First-principles data

Calculations on Rb4KZn3F12 in Im-3m with r2SCAN yield a minimum Zn–F interatomic distance of 1.85 Å, a minimum K–F interatomic distance of 2.41 Å and a minimum Rb–F interatomic distance of 3.01 Å. With r2SCAN, we obtain for Sn₄CuIr₃Ba₂ in P-4m2 a minimum Cu–Sn interatomic distance of 2.68 Å, a minimum Ir–Sn interatomic distance of 2.68 Å and a minimum Ba–Ir interatomic distance of 3.50 Å.